DFT results

compound  symmetry  case  theory  result
β-niobium hemicarbide(10-10) slab  -  10.9 Å thick film  HSE06  work function 3.48 eV
SnSi3  P-4m2  Ga substituting for Sn (site 2 of 2), 1 in 6  r2SCAN  lattice constant a 3.992 Å; lattice constant c 17.31 Å; mean distance from the doped site to its 4 nearest neighbours 2.425 Å; change in volume per atom -1.963 %
Nb6C5N  P-31m  (10-10) surface, 4.6 Å film  PBEsol  calculated band gap 0.00 eV
Ga5In4Zn  P1, #1  Ga-site Li (site 1 of 5), 1 in every 15 substituted  r2SCAN  substitution energy -0.64 eV